Simulation summary

With BEEF-vdW, on RPBE's structures, we obtain for a (11-21) slab of C40 tantalum digermanide an E_ads(O) from BEEF-vdW of -1.22 eV.

With BEEF-vdW, on RPBE's structures, we obtain for a (100) slab of ZrSb in P2₁3 an E_ads(O) from BEEF-vdW of -1.35 eV.

Calculations on a (0001) slab of anti-CdI2-type ditantalum carbide with BEEF-vdW, on RPBE's structures yield an E_ads(O) from BEEF-vdW of -2.71 eV.

With BEEF-vdW, on RPBE's structures, we obtain for a (100) slab of BiPtSe in P2₁3 an E_ads(O) from BEEF-vdW of 1.70 eV, an OOH adsorption energy (BEEF-vdW) of 3.55 eV and an oxygen adsorption energy minus OOH adsorption energy calculated with the BEEF-vdW functional of -1.85 eV.

Calculations on a (11-21) slab of hexagonal tantalum disilicide with BEEF-vdW, on RPBE's structures yield an E_ads(O) from BEEF-vdW of -1.31 eV.

Calculations on a (11-21) slab of Co₆Si₂B in P-62m with BEEF-vdW, on RPBE's structures yield an E_ads(O) from BEEF-vdW of -0.95 eV.

Calculations on a (11-21) slab of hexagonal tantalum heminitride in P-31m with BEEF-vdW, on RPBE's structures yield an E_ads(O) from BEEF-vdW of -2.79 eV.

Calculations on a (103) slab of Hf₅Pt in P4/mmm (slab: large) with BEEF-vdW, on RPBE's structures yield an E_ads(O) from BEEF-vdW of -3.78 eV.

Calculations on a (110) slab of Co₂AlSi in Fm-3m with BEEF-vdW, on RPBE's structures yield an E_ads(O) from BEEF-vdW of -0.27 eV.

With BEEF-vdW, on RPBE's structures, we obtain for a (20-3) slab of Fe₂Co₅ in C2/m an E_ads(O) from BEEF-vdW of -0.57 eV.

With BEEF-vdW, on RPBE's structures, we obtain for the (111) surface of L12 Fe3Pt in Pm-3m an E_ads(O) from BEEF-vdW of -0.81 eV.